First-principles data

Formula  Symmetry  System  Functional  Result
tetragonal CaSc2In9  P4/mmm  neutral H interstitial, 24-atom cell  r²SCAN+D3(BJ)-ATM  D(E) averaged from about 0.4 eV below to about 0.4 eV above E_F 0.413 states/eV per atom
tetragonal YNi4Sb2  P42/mnm  neutral vacancy on the Y sublattice, 28-atom cell  rev-vdW-DF2  D(E) averaged from about 0.4 eV below to about 0.4 eV above E_F 0.869 states/eV per atom
monoclinic Ta6OsRu  C2/m  -  optPBE-vdW  D(E) averaged from about 0.4 eV below to about 0.4 eV above E_F 0.583 states/eV per atom
MnCo3Al2  P4/mmm  Hg substituting for Al, 1 in 8  r²SCAN  D(E) averaged from about 0.4 eV below to about 0.4 eV above E_F 0.671 states/eV per atom; spin polarisation of the electronic states near the Fermi level 17.12 %; net spin magnetization integrated over the cell 18.85 μB; largest atomic spin magnetic moment 3.344 μB